DFT results

## wurtzite-structure AlN containing 25 at.% magnesium and 25 at.% hafnium relative to total cations, stress-free, one Al24Mg12Hf12N48 SQS, most favourable unconstrained ferroelectric reversal path identified in a cell of 48 f.u.
r²SCAN+rVV10 results
average volume per cation in the transition-state structure: 23.09 Å³
c/a ratio at the transition state: 1.324
calculated band gap (at the transition state): 1.6 eV

## cubic BN in F-43m, gallium incorporated on the boron sublattice, neutral defects at 1e20 cm⁻³
PBEsol (partly with r²SCAN force constants) + T-matrix and Boltzmann transport results
remark: the same calculation in r2SCAN missed its lab check
lattice thermal conductivity at 300 K with a boundary scattering length of 20 nm: 58.3 W/m-K
lattice thermal conductivity at 300 K with a boundary scattering length of 100 nm: 142 W/m-K
lattice thermal conductivity at 300 K with a boundary scattering length of 1000 nm: 240 W/m-K

## non-crystalline In2O3, O atom (bonded to 4 In; to 3 In without the defect; 3.41 Å from the defect) at interstitial H (charge +1; as a hydroxyl; nearest metals In at 2.6 Å, In at 2.8 Å, In at 2.9 Å, In at 3.2 Å and In at 3.3 Å)
LAK on r²SCAN geometries results
remark: such values missed their lab check; a learned potential made the glass; the sign means little, as η is near 1
electric quadrupole coupling constant C_Q of the O-17 nucleus: 2.69 MHz

## wurtzite-structure AlN containing 16.7 at.% calcium and 16.7 at.% titanium relative to total cations, (0001) growth plane, 0% biaxial strain, one quasi-random Al32Ca8Ti8N48 simulation cell, free of domain walls
r²SCAN+rVV10 results
remark: this method missed its lab check
clamped-film piezoelectric coefficient d33,f along the film normal: 6.12 pm/V

## second transition state of the Si-N bond-breaking wet-etch reaction between aqueous H3PO4 and Si(OH)3-NH2 (SiN_x cluster model), 1 further explicit water, etchant at 1 mol/L, associative path; at this point: Si-N breaks and H transfer
ωB97M-V/SMD//B3LYP-D4 results
Si(central)–N(leaving) Wiberg index: 0.06
net atomic charge of the silicon centre from intrinsic atomic orbitals: 1.95 e
q_IAO(leaving N): -0.87 e

## monoclinic HfZrO4 in Pc, zirconium vacancy, total magnetization (μB): 0 for q = 0, 1 for q = -1
HSE06 results
remark: the same atoms are lower as another defect; a lower electronic state was found; one vibration describes it poorly; such values missed their lab check
mean number of phonons emitted (Huang–Rhys factor) on relaxing in charge state 0 from the charge -1 geometry: 29
effective phonon energy ħΩ in charge state 0, along the 0/-1 configuration coordinate: 83 meV
effective phonon energy ħΩ in charge state -1, along the 0/-1 configuration coordinate: 32 meV

## 3R-MoS2 in R3m, chlorine incorporated on the sulfur sublattice, Wyckoff 3a site, 3-fold coordinated by Mo, mean neighbour distance 2.40 Å
r²SCAN+rVV10 results
remark: this charge state isn't settled
d_min(Cl–Mo), q = -1: 2.57 angstrom
Cl displacement from the ideal lattice site, charge state -1: 0.17 angstrom

## Cl–H bond scission in HCl* to give Cl* and H* on Si-terminated hexagonal MoSi2(10-11)
harmonic transition-state theory on RPBE//rev-vdW-DF2 results
log10(k_1/s⁻¹), forward step, T = 200 °C: 8.6
log10(k_1/s⁻¹), forward step, T = 300 °C: 9.1
log10(k_1/s⁻¹), forward step, T = 400 °C: 9.5
common logarithm of the rate constant of the back reaction in s⁻¹ per site, at 300 °C and unit coverages: 0.8
common logarithm of the reaction probability per molecule striking the surface from the gas at 300 °C: -5.2

## tetragonal Ru2Al3 in I4/mmm, chlorine incorporated on the aluminum sublattice, crystallographic Al site with multiplicity 4 and Wyckoff letter e
LAK + defect scattering theory results
remark: not checked against measurements
isotropic average of the dilute-limit defect resistivity per at.%: 31.2 μΩ cm per at.%

## gas-phase reaction CuF(NH2)⁻ → Cu(NH2) + F⁻
ωB97M-V//ωB97X-D3(BJ) results
remark: not checked against measurements; the double hybrid and the other functionals disagree
energy change on dissociation at 0 K: 3.25 eV

## a 4-atom Ti cluster on Si(111), with one CH3 on each top Si atom, lowest form found, unreacted with the surface
PBEsol results
remark: the same calculation in r2SCAN+rVV10 missed its lab check; a much lower form may have been missed; rests on an intact structure that is metastable against reacting with the surface
E_f/atom, referenced to the bulk metal: 2.87 eV
cohesive energy per atom of the adsorbed cluster, including its bonding to the surface, vs. free atoms (positive = bound): 2.95 eV
splitting energy into 2-atom + 2-atom adsorbed clusters: -0.06 eV

## ionizing electron–In(NH3) collision yielding NH3⁺ + In + 2e in the gas phase
r²SCAN-D4//ωB97X-D3(BJ) results
remark: not checked against measurements
minimum energy thermochemically required for the reaction at 0 K: 10.26 eV

## O3 adsorbed on hydroxylated wurtzite ZnO(0001) with 5.6 bridging OH per nm², molecular adsorption, coverage 0.92 nm⁻²
r²SCAN+rVV10 results
remark: the gap nearly closes, so it's sensitive to the cell and method; the slab has an unscreened polarization field; a bond of the surface opens
shortest bond from adsorbate O to surface Zn: 2.04 angstrom
maximum change in O–O bond length upon adsorption: 0.095 angstrom

## PtCl2(OH)(H2O)⁻ (aq), SP-4 geometry, singlet spin state
ωB97M-V/SMD//B3LYP-D4 with no outer waters results
net atomic charge of platinum from intrinsic atomic orbitals: 0.69 e
mean q_IAO per Cl ligand: -0.63 e
intrinsic atomic orbital (IAO) charge of the hydroxo ligand: -0.60 e
q_IAO(H2O ligand): 0.17 e
partial charge on the most positive H atom from intrinsic atomic orbital analysis: 0.442 e

## S at the Σ9 (221)[1-10] symmetric tilt grain boundary in fcc Ir, boundary loaded with 1.13 solute atoms per nm²
RPBE results
remark: the same calculation in r2SCAN missed its lab check
E_seg at the most stable site (reference: most stable site in bulk Ir, negative = bound): -1.37 eV

## cubic TiC in Fm-3m, V_Ti–H complex
r²SCAN+rVV10 on rescaled r²SCAN geometries results
remark: not checked against measurements; the lone vacancy reconstructs, with host C displaced off the lattice sites
log10 of the vacancy concentration per host atom required to trap 50% of the H at 100 °C: -26.2
log10 of the vacancy concentration per host atom required to trap 50% of the H at 400 °C: -14.5
log10 of the vacancy concentration per host atom required to trap 50% of the H at 800 °C: -9.2

## α-quartz SiO2 in P3221, pair made of hafnium incorporated on the silicon sublattice and the oxygen vacancy, total magnetization (μB): 0 for q = 0, 1 for q = -1
r2SCAN results
remark: the same atoms are lower as another defect; such energies were too low in their lab check
E_opt (vertical), electron photoionization to the conduction band from charge -1: 1.50 eV
classical (Franck-Condon) emission energy for radiative hole capture at charge -1: 5.11 eV

## self-trapped holes (peroxide, charge state +2) in amorphous In-Ga-O (In:Ga = 1:2), within a few Å of an O site at E_V, initial d(O–In) = 2.02, 2.08, 2.12 Å
r2SCAN results
remark: a learned potential made the glass; not checked against measurements, and a related check on crystals missed; one site in one model
E_CBM - E(+2/0): 1.71 eV
E(+2/0) - E_VBM: 0.17 eV

## gaseous BH3(NH3)
PBE0-D3(BJ) results
permanent electric dipole moment: 5.32 D
highest occupied molecular orbital (HOMO) energy: -7.80 eV
calculated HOMO-LUMO energy gap: 6.99 eV
zero point energy: 183.9 kJ mol⁻¹
standard molar entropy S°_m(298 K): 239 J/(mol K)
strongest infrared absorption peak, harmonic wavenumber: 2499 cm^-1

## pristine (010) facet of Pnma NiSi (smallest lattice constant b), surface Si atom (bonded to 3 Ni, and to 2 O of the adsorbate; 0.3 Å above the adsorbate-free surface's top heavy atom) beside reacted O3 (split into O (on Si) and 2 × O (on Ni and Si)), coverage 0.89 × 10¹⁴ cm⁻²
r²SCAN ΔSCF on r²SCAN+rVV10 geometries results
remark: its lab check passed, but had no case like this; the thin slab distorts; the surface is metastable, as it has a lower form; other products may be lower
Si 2p3/2 core-level binding energy (CLBE, Fermi-level reference, aligned to one measured peak): 100.77 eV
Si 2p3/2 core-level shift with respect to the substrate line: 1.20 eV
ΔBE_initial(Si 2p3/2) vs. substrate peak: 0.82 eV
screening component of the substrate-referenced silicon 2p3/2 binding-energy shift: 0.38 eV

## hexagonal close-packed Ru, V_Ru-mediated Mg_Ru diffusion, path: the lowest for long-range travel
PBEsol results
remark: a rival form or path lies close; this method missed its lab check
activation energy for migration under hydrostatic strain, volume change -1.5%: 2.440 eV
activation energy for migration under hydrostatic strain, volume change +1.5%: 2.342 eV
E_m at -2% biaxial (001) in-plane strain: 2.488 eV
E_m at +2% biaxial (001) in-plane strain: 2.242 eV
lowest migration barrier over all orientations with uniaxial stress along [100] giving -1% strain: 2.365 eV
lowest migration barrier over all orientations with uniaxial stress along [100] giving +1% strain: 2.340 eV

## substitutional nitrogen impurity (N_O) in amorphous InGaZnO4 prepared by melt quenching at 3 K/ps, mean over sites, Fermi level at the conduction band minimum, against ½N2 and ½O2
HSE06 results
remark: a learned potential made the glass; not checked against measurements, and a related check on crystals missed; a single hole may be bound too weakly
energy required to form the defect in charge state 0: 4.70 eV

## amorphous phase of In-Ga-Zn-O with 1:2:1 cation stoichiometry, O atom (bonded to 2 Ga and 1 Zn at 1.82 to 1.99 Å), sample 2, generated by quenching, no defect introduced
LAK on r²SCAN geometries results
remark: such values missed their lab check; a learned potential made the glass
electric quadrupole coupling constant C_Q of the O-17 nucleus: 5.00 MHz

## β-Ga2O3 (C2/m) with F on 1.67% of the O sites (9.5×10²⁰ cm⁻³), periodic array of neutral dopants, site beside 3 Ga (1 of them tetrahedral), at the undoped r2SCAN lattice, site symmetry m, no spin-orbit coupling
TASK on r²SCAN geometries results
remark: the same calculation in HSE06 missed its lab check; another form is close in energy, and other methods may prefer it
BM shift (undoped host, RBA, same electron density n): 0.982 eV
optical effective mass m*_opt from rigidly filling the undoped host's conduction band with as many electrons: 0.438 m_e
unscreened plasma frequency ħω_p (rigid-band model of the undoped host, same electron density): 1.73 eV

## ZnEt2 adsorbed on TiN(111), with a full layer of O in the places of the next N, molecular adsorption, coverage 0.68 nm⁻²
vdW-DF2 results
remark: not checked against measurements; an idealized termination
ΔE_ads (negative means binding): -0.51 eV

## amorphous phase of In-Ga-Zn-O with 10:1:1 cation stoichiometry, O atom (bonded to 4 In at 2.12 to 2.30 Å) (the higher in coupling of 2 such), sample 4, generated by quenching, no defect introduced
r2SCAN results
remark: such values missed their lab check; a learned potential made the glass; the sign means little, as η is near 1
electric quadrupole coupling constant C_Q of the O-17 nucleus: 2.45 MHz
quadrupole asymmetry parameter η: 0.99

## tetragonal TiAlN2 in I41/amd, silicon diffusing by the vacancy mechanism, ordered alloy, substitutional on the N site, paired with a N vacancy
RPBE on r²SCAN geometries results
remark: the same calculation in r2SCAN missed its lab check; diffusion in real samples may be far faster
diffusion activation energy at the equilibrium vacancy concentration, N2 reference: 5.47 eV

## Al(CH3CH(CH2)CH3)3F* decomposition to Al(CH3CH(CH2)CH3)3* + F* on the Al termination of Al3Ti(110)
optB88-vdW//rev-vdW-DF2 results
remark: this method puts whole depositions too far uphill
ΔE of reaction with adsorbates at infinite separation: 0.66 eV

## SiCl4 on clean α-Al2O3(1-102), molecular adsorption, coverage 0.82 nm⁻²
r²SCAN+rVV10 results
remark: a bond of the surface opens
adsorbate net charge from Bader analysis: -0.05 e
vacuum-level change caused by the adsorbate: 0.66 eV

## gas-phase reaction AlMeCl2(C2H4) → AlMeCl2 + C2H4
a collision-limit estimate on ωB97M(2)//PBE0-D3(BJ) results
remark: not checked against measurements; at the collision or kT/h limit
upper bound on log10(k∞/s⁻¹) at 300 °C: 13.1

## gas-phase dissociative electron attachment e⁻ + TiF4(NMe3) → TiF4⁻ + NMe3
ωB97M-V//ωB97X-D3(BJ) results
remark: not checked against measurements
minimum energy thermochemically required for the reaction at 0 K: -0.79 eV

## aqueous-phase silicon–oxygen bond scission by H3PO4 in silicon oxynitride modeled as the Si(OSiH3)2(NH2)-OSiH3 cluster, with 3 extra explicit water molecules and 1 M etchant, via an associative route
LC-ωPBE-D3(BJ)/SMD//B3LYP-D4 results
remark: this method missed its lab check
Gibbs free energy of the third intermediate (adduct) relative to the separated reactants at 25 °C: 12.9 kJ mol⁻¹
relative Gibbs energy of intermediate 4 (adduct, 25 °C, separated reactants taken as zero): 12.4 kJ mol⁻¹
free energy of the Si–O bond-breaking transition state TS4 relative to the isolated reactants at 25 °C: 29.1 kJ mol⁻¹
free energy of the product complex with respect to the isolated reactants at 25 °C: -11.2 kJ mol⁻¹